Calculated properties

- SrAl2ZrO6 in No. 44: CHGNet 0.3.0 (machine-learned potential) volume 10.7 Å³/atom
- ordered Mg0.25Cd0.25Zn0.5O in No. 25: DFT (LDA) volume 12.4 Å³/atom
- CdI2-type MgI2 in No. 164, +3.38% shear strain between [1-100] and [11-20]: DFT (LDA) theoretical band gap 3.20 eV
- LuCrGe2 in No. 63: DFT (PBEsol) magnetic moment 0.43 μB/atom